{"formula": "a single Mn adatom on Cu(110) under 3% of biaxial tension", "xc": "transition-state theory on RPBE with r2SCAN+rVV10's prefactor", "remark": "not checked against measurements; the adatom is metastable, as it's lower once it enters or rearranges the surface", "rate per path of hopping in the second easiest direction (25 °C) [s⁻¹]": 3.2e-05, "rate per path of hopping in the second easiest direction (100 °C) [s⁻¹]": 0.083, "rate per path of hopping in the second easiest direction (250 °C) [s⁻¹]": 650, "rate per path of hopping in the second easiest direction (400 °C) [s⁻¹]": 93000}
{"formula": "a single Co adatom on Ru(10-10)", "xc": "transition-state theory on PBEsol", "remark": "the same calculation in r2SCAN+rVV10 missed its lab check on barriers", "rate per path of hopping in the second easiest direction (25 °C) [s⁻¹]": 3.8e-06, "rate per path of hopping in the second easiest direction (100 °C) [s⁻¹]": 0.014, "rate per path of hopping in the second easiest direction (250 °C) [s⁻¹]": 170, "rate per path of hopping in the second easiest direction (400 °C) [s⁻¹]": 31000}
{"formula": "one O adatom on a bare (010)-oriented NiSi surface (Pnma cell with its shortest axis along b)", "xc": "transition-state theory on r2SCAN+rVV10", "remark": "this method missed its lab check on barriers; probably depends on the cell's size; the thin slab distorts; the surface is metastable, as it has a lower form", "rate per path of hopping in the second easiest direction (25 °C) [s⁻¹]": 3.5e-37, "rate per path of hopping in the second easiest direction (100 °C) [s⁻¹]": 2.9e-27, "rate per path of hopping in the second easiest direction (250 °C) [s⁻¹]": 5.8e-16, "rate per path of hopping in the second easiest direction (400 °C) [s⁻¹]": 1.1e-09}
{"formula": "a single Ge adatom on Al(110)", "xc": "transition-state theory on RPBE with r2SCAN+rVV10's prefactor", "remark": "the same calculation in r2SCAN+rVV10 missed its lab check on barriers", "rate per path of hopping in the second easiest direction (25 °C) [s⁻¹]": 1.1, "rate per path of hopping in the second easiest direction (100 °C) [s⁻¹]": 320, "rate per path of hopping in the second easiest direction (250 °C) [s⁻¹]": 200000, "rate per path of hopping in the second easiest direction (400 °C) [s⁻¹]": 7e+06}